formula  space group  theory  computed band gap [eV]
magnesium zinc sulfide (MgZnS2)  Pna2_1, No. 33  r²SCAN  3.49